Computed values

Crystal, Case, Method, Remark, Nearest-neighbor O–N distance [angstrom], Bond-stretching force constant k between O and its nearest N neighbor [eV/Å²], d_O–B (2 nearest B) [angstrom], k_stretch(O–B) for the 2 nearest B atoms [eV/Å²]
c-BN, "oxygen interstitial, neutral charge state", HSE, "from a small supercell, whose images affect the defect strongly", 1.30, 57.3, 1.43, 19.5